Computed values

HSE06-D3(BJ)//r2SCAN+rVV10 run on α-quartz SiO2(0001) with a silanol number of 9.7 OH/nm² (all geminal), etch step (*O)SiCl3 + HF(g) → *OH + SiCl3F(g) (HF breaking the last Si-O back bond; once the site has reacted with 1 HCl), lateral cell size: 1.44 nm² (remark: r2SCAN+rVV10 missed its lab check on barriers; a higher saddle may lie on the way) finished: activation barrier (from the adsorbed state) = 1.44 eV, transition-state energy (relative to the separated reactants) = 1.03 eV, reverse barrier (from the adsorbed products) = 1.90 eV